DFT results

We ran mBEEF on monoclinic CrAs₃Se₆S₂ [C2/m, monoclinic] and found that its net spin moment is 0.16 Bohr magnetons per atom.

When cubic Mn₃B₇O₁₃Br (magnetic configuration: parallel) is calculated with r²SCAN, the net spin moment is 0.62 Bohr magnetons per atom.

We ran vdW-DF-cx on tetragonal Co₄Cu₃ [I4/mmm, tetragonal] and found that its net spin moment is 0.85 Bohr magnetons per atom.

When γ′-trinickel aluminide [Pm3̄m, cubic] (+2% biaxial strain parallel to (001), zero out-of-plane strain) is calculated with GGA-PBEsol, the net spin moment is 0.18 Bohr magnetons per atom. Experiment gives unstrained Ni3Al (Pm-3m) a saturation moment per atom of 0.0563 μB (magnetization measurement).

We ran PBEsol+SOC on rhombohedral MnGaSbS [R3m, rhombohedral] (remark: not the ground state) and found that its net spin moment is 1.24 Bohr magnetons per atom.

We ran LDA on orthorhombic AgCrF₅ [Immm, orthorhombic] (FM) and found that its net spin moment is 0.29 Bohr magnetons per atom.

When hexagonal Co₅Al [P6̄2m, hexagonal] ((0001) biaxial strain, ε = -2%) is calculated with r²SCAN, the net spin moment is 1.37 Bohr magnetons per atom.

We ran GGA-PBEsol on CoAl6 [R-3m] and found that its net spin moment is 0.06 Bohr magnetons per atom.

We ran GGA-PBEsol on cubic CrBiO₃ [Pm3̄m, cubic] and found that its net spin moment is 0.00 Bohr magnetons per atom. When CrBiO3 (C2/c) is measured, the saturation moment per atom is 0.01 μB (in a saturating field, approximate weak net moment of antiferromagnet, below 120 K).

We ran HSE06 on Fe2Co3Pt2Ni [I-4m2] and found that its net spin moment is 1.66 Bohr magnetons per atom.

We ran HSE06+D3(BJ) on trigonal VSnPt₂S₈ [P3m1, trigonal] and found that its net spin moment is 0.08 Bohr magnetons per atom.

We ran GGA-PBEsol on tetragonal LaNiO₃ [P4/mbm, tetragonal] and found that its net spin moment is 0.07 Bohr magnetons per atom.

We ran BLYP on CoAu2AgIn2 [R3m] and found that its net spin moment is 0.29 Bohr magnetons per atom.

We ran r²SCAN on Ru5Rh3 [Im-3m] and found that its net spin moment is 1.24 Bohr magnetons per atom.

We ran r²SCAN on rhombohedral RbTmO₂ [R3̄m, rhombohedral] and found that its net spin moment is 0.50 Bohr magnetons per atom.

We ran SCAN+rVV10 on rhombohedral CrMoSi₃C₅ [R3m, rhombohedral] and found that its net spin moment is 0.21 Bohr magnetons per atom.